ScZr₃Sn₂ (No. 115)
functional: GGA-PBEsol
electronic DOS in a window of about ±0.2 eV centered on the Fermi energy: 0.905 states/eV per atom
modulus of rigidity (Hill average): 38.66 GPa
polycrystalline Young's modulus (Hill): 102.9 GPa
elastic tensor component C11: 121.4 GPa
elastic tensor component C12: 89.70 GPa
elastic tensor component C13: 73.76 GPa

WIr₂ (No. 63)
functional: WC
electronic DOS in a window of about ±0.2 eV centered on the Fermi energy: 0.572 states/eV per atom

Cd₄SSe₂Te (No. 12)
functional: GGA-PBEsol
electronic DOS in a window of about ±0.2 eV centered on the Fermi energy: 0.177 states/eV per atom

MgY₂In (No. 225)
functional: HSE
electronic DOS in a window of about ±0.2 eV centered on the Fermi energy: 0.491 states/eV per atom
avg. Fermi velocity vF: 4.399 10⁵ m/s

In₂Ga₂N₃Sb (No. 160), P = 8 GPa
functional: GGA-PBEsol
electronic DOS in a window of about ±0.2 eV centered on the Fermi energy: 0.192 states/eV per atom

TiMo₃C₂P₂ (No. 156)
functional: r2SCAN+SOC
electronic DOS in a window of about ±0.2 eV centered on the Fermi energy: 0.480 states/eV per atom

TaTiC₂ (No. 123)
functional: r2SCAN-L
electronic DOS in a window of about ±0.2 eV centered on the Fermi energy: 0.301 states/eV per atom
avg. Fermi velocity vF: 6.812 10⁵ m/s

Na₂MnO₂ (No. 164)
functional: GGA-PBEsol
electronic DOS in a window of about ±0.2 eV centered on the Fermi energy: 0.467 states/eV per atom
spin polarization ratio near the Fermi energy: 82.64 %
largest local magnetic moment (spin contribution): 3.661 μB

Mo₅W₃ (No. 123), lattice parameters set to Ta₅W₃ values
functional: r2SCAN+SOC
electronic DOS in a window of about ±0.2 eV centered on the Fermi energy: 0.493 states/eV per atom

Ru₂GaAl (No. 225), lattice parameters set to Co₂GaAl values
functional: DFT-LDA
electronic DOS in a window of about ±0.2 eV centered on the Fermi energy: 0.635 states/eV per atom
avg. Fermi velocity vF: 6.161 10⁵ m/s

Au₂Ge₂BiSb (No. 6), -0.5% strain applied along the [001] axis
functional: r²SCAN
electronic DOS in a window of about ±0.2 eV centered on the Fermi energy: 0.426 states/eV per atom

Zr₂PdZn₃In₂ (No. 115)
functional: WC
electronic DOS in a window of about ±0.2 eV centered on the Fermi energy: 0.440 states/eV per atom

SrMg₂InZn (No. 107), lattice parameters set to SrMg₂InSn values
functional: LDA (VWN)
electronic DOS in a window of about ±0.2 eV centered on the Fermi energy: 0.656 states/eV per atom

rock-salt cadmium(II) oxide, -0.8% strain applied along the [001] axis
functional: DFT-LDA
electronic DOS in a window of about ±0.2 eV centered on the Fermi energy: 0.194 states/eV per atom
avg. Fermi velocity vF: 2.314 10⁵ m/s
energy relative to the unstrained structure: 0.468 meV atom⁻¹
uniaxial stress (+ tensile, − compressive): -1.559 GPa

CaPdCuGa (R3m)
functional: TASK
electronic DOS in a window of about ±0.2 eV centered on the Fermi energy: 0.400 states/eV per atom
avg. Fermi velocity vF: 8.297 10⁵ m/s

SrPdAl₃ (No. 107), [001]–[110] shear strain: +1.12%
functional: LAK
electronic DOS in a window of about ±0.2 eV centered on the Fermi energy: 0.406 states/eV per atom

A15 Mo₃Ir, ε = +2% along [111], all other strain components zero
functional: TPSS
electronic DOS in a window of about ±0.2 eV centered on the Fermi energy: 1.173 states/eV per atom

CoNi₃Mn₂ (No. 10), lattice parameters set to CoNi₃Al₂ values
functional: r²SCAN
electronic DOS in a window of about ±0.2 eV centered on the Fermi energy: 0.376 states/eV per atom
spin polarization ratio near the Fermi energy: -31.14 %
largest local magnetic moment (spin contribution): 3.625 μB

1T-palladium diselenide, -2% strain applied along the [0001] axis
functional: rev-vdW-DF2
electronic DOS in a window of about ±0.2 eV centered on the Fermi energy: 0.420 states/eV per atom
avg. Fermi velocity vF: 5.467 10⁵ m/s
energy relative to the unstrained structure: 1.273 meV atom⁻¹
uniaxial stress (+ tensile, − compressive): -1.004 GPa

LaAl₂Si₂ (No. 164), under biaxial strain of +3% in the (0001) plane, other dimensions fixed
functional: r2SCAN+rVV10
electronic DOS in a window of about ±0.2 eV centered on the Fermi energy: 0.362 states/eV per atom
energy relative to the unstrained structure: 19.28 meV atom⁻¹
mean in-plane stress σ∥ (positive = tensile): 4.463 GPa

Ta3Ge5As (C2)
functional: HSE
electronic DOS in a window of about ±0.2 eV centered on the Fermi energy: 0.254 states/eV per atom

Zn₂InN (No. 166)
functional: HSE
electronic DOS in a window of about ±0.2 eV centered on the Fermi energy: 0.215 states/eV per atom
avg. Fermi velocity vF: 6.053 10⁵ m/s

Cd2AgZn (P4mm)
functional: r²SCAN
electronic DOS in a window of about ±0.2 eV centered on the Fermi energy: 0.274 states/eV per atom
avg. Fermi velocity vF: 11.50 10⁵ m/s
ħω_p (directional average): 8.685 eV
intraband plasma frequency ωp (E ∥ ab): 8.668 eV
Drude plasma energy ħω_p along the c axis: 8.718 eV
directionally averaged resistivity–mean free path product: 9.830 10⁻¹⁶ Ω m²

Ba₂CuNiGe₆ (No. 38), P = 4 GPa
functional: HSE
electronic DOS in a window of about ±0.2 eV centered on the Fermi energy: 0.264 states/eV per atom